DFT results

C$_{12}$H$_{10}$Cl$_{2}$HgN$_{2}$O$_{4}$ (space group P$\bar{1}$, no. 2) / r2SCAN+rVV10 / bulk over shear modulus: 2.72 / longitudinal sound speed: 3.23 km/s / transverse sound speed: 1.60 km/s / mean sound speed: 1.80 km/s / Debye temperature: 242 K / minimum lattice thermal conductivity: 0.73 W/(m K)
RbYO$_{2}$ (space group R$\bar{3}$m, no. 166) / r²SCAN / bulk over shear modulus: 1.69 / longitudinal sound speed: 5.60 km/s / transverse sound speed: 3.22 km/s / mean sound speed: 3.58 km/s / Debye temperature: 413 K / minimum lattice thermal conductivity: 1.0 W/(m K)
Zr$_{5}$Cu$_{4}$Zn (space group P4/mmm, no. 123) / r²SCAN (remark: metallic, and in good metals electrons carry most of the heat) / bulk over shear modulus: 3.14 / longitudinal sound speed: 4.83 km/s / transverse sound speed: 2.28 km/s / mean sound speed: 2.57 km/s / Debye temperature: 294 K / minimum lattice thermal conductivity: 0.77 W/(m K)
Mg$_{4}$TaRh$_{5}$ (space group P4/mmm, no. 123) / r²SCAN (remark: metallic, and in good metals electrons carry most of the heat) / bulk over shear modulus: 2.01 / longitudinal sound speed: 5.16 km/s / transverse sound speed: 2.82 km/s / mean sound speed: 3.15 km/s / Debye temperature: 379 K / minimum lattice thermal conductivity: 0.98 W/(m K)
FePt$_{2}$Al$_{4}$ (space group R$\bar{3}$m, no. 166) / r²SCAN (remark: metallic, and in good metals electrons carry most of the heat) / bulk over shear modulus: 2.18 / longitudinal sound speed: 5.34 km/s / transverse sound speed: 2.85 km/s / mean sound speed: 3.18 km/s / Debye temperature: 385 K / minimum lattice thermal conductivity: 1.0 W/(m K)
Hf5TiRu4 (space group P4/mmm) / r²SCAN (remark: metallic, and in good metals electrons carry most of the heat) / bulk over shear modulus: 1.88 / longitudinal sound speed: 4.79 km/s / transverse sound speed: 2.67 km/s / mean sound speed: 2.97 km/s / Debye temperature: 341 K / minimum lattice thermal conductivity: 0.84 W/(m K)
LaCrC$_{2}$ (space group Amm2, no. 38) / r²SCAN (remark: metallic, and in good metals electrons carry most of the heat) / bulk over shear modulus: 2.00 / longitudinal sound speed: 5.89 km/s / transverse sound speed: 3.23 km/s / mean sound speed: 3.60 km/s / Debye temperature: 436 K / minimum lattice thermal conductivity: 1.1 W/(m K)
C$_{32}$H$_{20}$Cl$_{4}$Cu$_{2}$N$_{2}$O$_{8}$ (space group C2/m, no. 12) / r2SCAN+rVV10 / bulk over shear modulus: 2.45 / longitudinal sound speed: 3.37 km/s / transverse sound speed: 1.73 km/s / mean sound speed: 1.94 km/s / Debye temperature: 254 K / minimum lattice thermal conductivity: 0.74 W/(m K)